Simulation summary

Calculations on SiO₂ (space group P3₁21) (trigonal α-quartz lattice, stretched along [2-1-10], other strains unconstrained) with HSE06 on r2SCAN geometries (remark: past the first instability in r2SCAN; on a coarse k-mesh that may miss the band edges) yield a band gap (at r2SCAN's highest stress) of 3.61 eV. Calculations on Al₂O₃ (space group R-3c) (corundum structure, uniaxial tension along [10-11], all other stress components relaxed) with HSE06 on r2SCAN geometries (remark: on a coarse k-mesh that may miss the band edges) yield a band gap (at r2SCAN's highest stress) of 6.61 eV. With HSE06 on r2SCAN geometries, we obtain for Si (space group Fd-3m) (in tension along [110], other stresses relaxed) (remark: on a coarse k-mesh that may miss the band edges) a band gap (at r2SCAN's highest stress) of 0.00 eV. Calculations on an ordered alloy with Ga on 1 of 8 Al sites in AlN (space group P63mc) (wurtzite structure, neutral Al7GaN8 cell of symmetry P3m1, in tension along [0001], other stresses relaxed) with HSE06 on r2SCAN geometries (remark: on a coarse k-mesh that may miss the band edges) yield a band gap (from the highest filled to the lowest empty level, so zero if the guest adds carriers, at r2SCAN's highest stress) of 3.44 eV. Calculations on C (space group Fd-3m) (in shear on (110) along [1-10], other stresses relaxed) with r2SCAN (remark: on a k-mesh that may miss the band edges) yield a calculated band gap (at 17.5% shear strain) of 0.75 eV, a calculated band gap (at 21% shear strain) of 0.00 eV, a calculated band gap (at 24.5% shear strain) of 0.00 eV, a calculated band gap (at 28% shear strain) of 0.00 eV, a calculated band gap (at 31.5% shear strain) of 0.00 eV and a calculated band gap (at 35% shear strain) of 0.00 eV. Calculations on free-standing monolayer SnSe (puckered) with HSE06 yield a calculated band gap of 1.60 eV. With HSE06 on r2SCAN geometries, we obtain for Ge (space group Fd-3m) (under uniaxial tension along [221], all other stress components relaxed) (remark: on a coarse k-mesh that may miss the band edges) a band gap (at r2SCAN's highest stress) of 0.00 eV. Calculations on ordered In-for-Ga substitution (1 per 2 Ga sites) in GaN (space group P6₃mc) (wurtzite-derived GaInN₂ cell in P3m1, no net charge, (0001) planes fully occupied by indium, shear loading along [-12-10] on (10-10), relaxed so that only the applied shear stress remains) with r2SCAN (remark: on a coarse k-mesh that may miss the band edges) yield a band gap (from the highest filled to the lowest empty level, so zero if the guest adds carriers, at r2SCAN's highest stress) of 0.40 eV. Calculations on ordered Sc-for-Ga substitution (1 per 8 Ga sites) in GaAs (space group F-43m) (F-43m Ga₇ScAs₈ cell, zero net charge, [111] tensile loading, transverse and shear stresses relaxed) with HSE06 on r2SCAN geometries (remark: on a coarse k-mesh that may miss the band edges) yield a band gap (from the highest filled to the lowest empty level, so zero if the guest adds carriers, at r2SCAN's highest stress) of 0.37 eV. Calculations on Si3N4 (space group P63/m) (β-Si3N4-type structure, in tension along [2-1-10], other stresses relaxed) with HSE06 on r2SCAN geometries (remark: on a coarse k-mesh that may miss the band edges) yield a band gap (at r2SCAN's highest stress) of 2.57 eV. Calculations on the asymmetric Σ3 (55-1)/(117) tilt boundary about [1-10] in rock-salt-structured MgO with r2SCAN (remark: from thin grains and few k-points, so it can be tenths of an eV off; the two grains' band edges are offset, which narrows the gap) yield a calculated band gap of 3.44 eV.